Simulation summary

Formula & Symmetry & Functional & Remark & Mean electron effective mass [electron masses] \\
\hline
Sb2Te2O7 & C2/m & r2SCAN+rVV10 & doubtful & 1.22 \\
CsLiMgO$_{2}$ & C2/m & r²SCAN & doubtful & 0.44 \\
Bi2S2Se & R-3m & r2SCAN+D3(BJ) & - & 0.20 \\
Na$_{2}$InSbI$_{3}$Br$_{3}$ & P1 & TASK & doubtful & 0.91 \\
CaFeOSe & P2$_{1}$ & r²SCAN & doubtful & 3.61 \\
CdGaSbSe & R3m & MS-PBEl & doubtful: the gap is so narrow that the bands may be inverted & 0.03 \\
ordered In$_{0.25}$Al$_{0.75}$P$_{0.25}$Sb$_{0.75}$ & Pmm2 & r²SCAN & - & 0.15 \\
Cs$_{2}$KZrOCl$_{5}$ & I4mm & r²SCAN & doubtful & 2.05 \\
Li$_{2}$AgAuZrS$_{4}$ & I222 & r²SCAN & - & 0.40 \\
ordered Ga$_{0.4}$Al$_{0.6}$N & Imm2 & PBEsol & - & 0.25 \\
SrLiBi & P$\bar{6}$m2 & r²SCAN & - & 0.58 \\
KLi$_{2}$F$_{3}$ & I4/mmm & r2SCAN-L & - & 0.64 \\
ordered Hg$_{0.2}$Mg$_{0.8}$S & I$\bar{4}$m2 & r2SCAN+D4 & - & 0.32 \\
GeSn$_{2}$C$_{3}$ & P3m1 & r²SCAN & - & 0.13 \\
ZnCd4S2Se3 & R3m & r2SCAN+D3(BJ)-ATM & - & 0.12 \\
CaNbVO$_{6}$ & Cm & PBEsol & doubtful & 2.50 \\
Cd$_{6}$Te$_{5}$Se & P31m & r²SCAN & - & 0.09 \\
ZnAlBS$_{4}$ & I$\bar{4}$ & PBEsol & - & 0.79 \\
In$_{2}$Ga$_{3}$AlP$_{6}$ & P3m1 & r²SCAN & - & 0.19 \\
MgPbSeS & I4$_{1}$md & PBEsol & - & 0.18 \\
Ga$_{3}$AlBAs$_{5}$ & R3m & r²SCAN & doubtful: the gap is so narrow that the bands may be inverted & 0.09 \\
Y$_{3}$TaSe$_{7}$ & Cmcm & r²SCAN & doubtful & 0.50 \\
MgNb$_{2}$O$_{6}$ & C2/m & r²SCAN & doubtful & 1.50 \\
Sr$_{2}$CaSnTe$_{2}$Se$_{2}$ & P2/m & WC & doubtful & 0.36 \\